{"formula": "NbFeNiGa", "sg": "I-4m2", "xc": "r²SCAN", "lattice parameter a [Å]": 4.211, "unit cell dimension c [Å]": 5.952, "density [g/cc]": 8.722, "average nearest-neighbor distance ⟨dNN⟩ [Å]": 2.578, "average bond length from Ga to its 8 closest atoms [Å]": 2.578}
{"formula": "AgZnIn", "sg": "F-43m, cubic", "xc": "HSE06", "E_form [eV atom⁻¹]": 0.07}
{"formula": "VMo3N4", "sg": "P-6m2, hexagonal", "case": "sheared by +3.6% between the [0001] and [1-100] axes", "xc": "HSE06", "DOS within ~0.2 eV of EF [states/eV per atom]": 0.287}
{"formula": "2H-TaS2", "sg": "P63/mmc", "xc": "rev-vdW-DF2", "calculated energy gap [eV]": 0.00}
{"formula": "AgCuIn2Te4", "sg": "I-4", "case": "at 2 GPa", "xc": "HSE06", "lowest optical phonon frequency at Γ (imaginary shown as negative) [cm^-1]": 37.49}
{"formula": "Mg2ZrRh4Ge", "sg": "P4/mmm, tetragonal", "xc": "OFR2", "E_form [eV atom⁻¹]": -0.69}
{"formula": "MgYCu3Ag", "sg": "R3m, rhombohedral", "xc": "PET-OMAD-S (machine-learned potential)", "second-order elastic constant C44 [GPa]": 39.52, "Hill-averaged Poisson ratio": 0.303, "isotropic aggregate VP [km/s]": 4.624, "shear sound speed (polycrystalline) [km/s]": 2.458, "Debye characteristic temperature from elastic data [K]": 323.4}
{"formula": "La2Al2Se", "sg": "R-3m, rhombohedral", "xc": "PBEsol", "B0 [GPa]": 69}
{"formula": "TlGaSSe", "sg": "C2/m, monoclinic", "xc": "GW (G0W0@r²SCAN)", "calculated energy gap [eV]": 1.06}
{"formula": "CdPb4Te5", "sg": "I4/mmm, tetragonal", "xc": "r²SCAN", "lowest optical phonon frequency at Γ (imaginary shown as negative) [cm^-1]": -49.23}
{"formula": "ZrNbSe4", "sg": "I-4m2", "case": "-1.5% uniaxial strain along [001]", "xc": "r²SCAN", "average volume per atom [Å³/atom]": 23.9}
{"formula": "Ba2MgAlBO6", "sg": "R3m", "xc": "r²SCAN+D4", "electron effective mass m* [m_e]": 0.50}
{"formula": "SrTiO3", "sg": "P21/m, monoclinic", "case": "uniaxial [001] strain of -3%", "xc": "PBEsol", "total (electronic + ionic) dielectric constant": 10.7, "measured": "unstrained SrTiO3 (Pm-3m): static permittivity = 310 (300 K, at 10-1000 GHz)"}
{"formula": "Al4P2AsSb", "sg": "P-42m, tetragonal", "xc": "GFN1-xTB (tight binding)", "B0 [GPa]": 58}
{"formula": "SnGe2SiS8", "sg": "P-4", "case": "on the lattice of SnGe2SiSe8", "xc": "PBEsol", "calculated energy gap [eV]": 2.17}
{"formula": "ZrNbCO", "sg": "P4/mmm, tetragonal", "case": "lattice parameters set to ZrNbCN values", "xc": "PBEsol", "ab-plane ρ × λ [10⁻¹⁶ Ω m²]": 6.044, "bulk resistivity × MFP, c direction [10⁻¹⁶ Ω m²]": 13.08}
{"formula": "RbLiSeO4", "sg": "F-43m, cubic", "xc": "MACE-MPA-0+D3(BJ) (machine-learned potential)", "remark": "without LO-TO splitting", "highest phonon wavenumber at q = 0 (without LO–TO splitting) [cm^-1]": 878}
{"formula": "Sn2GePb2", "sg": "R-3m", "xc": "LDA", "DOS within ~0.2 eV of EF [states/eV per atom]": 0.154}
{"formula": "LaScIn2O6", "sg": "R-3, rhombohedral", "case": "uniaxial [11-20] strain of +0.8%", "xc": "PBEsol", "average volume per atom [Å³/atom]": 15.0}
{"formula": "HgSc2Se2Te2", "sg": "C2, monoclinic", "xc": "PET-OMat-S (machine-learned potential)", "lowest optical phonon frequency at Γ (imaginary shown as negative) [cm^-1]": 23.27}
{"formula": "MgScAu2", "sg": "Fm-3m", "xc": "r²SCAN", "density [g/cc]": 10.46, "average nearest-neighbor distance ⟨dNN⟩ [Å]": 2.879, "lattice parameter a [Å]": 6.650, "mean distance d_avg of the 8 nearest atoms from the Au site [Å]": 2.879}
{"formula": "LaLi2InO4", "sg": "P-3m1, trigonal", "xc": "PBEsol", "remark": "doubtful", "hole eff. mass (directional harmonic avg.) [m_e]": 2.190}
{"formula": "Fe9Zn2Cd", "sg": "Cmmm, orthorhombic", "xc": "PBEsol", "remark": "doubtful", "E_form [eV atom⁻¹]": 0.13}
{"formula": "Ag2CdSe4", "sg": "I41/a", "case": "at 4 GPa", "xc": "r²SCAN", "remark": "doubtful: the cell's symmetry or starting geometry may have kept it from a lower structure; without LO-TO splitting", "highest phonon wavenumber at q = 0 (without LO–TO splitting) [cm^-1]": 256}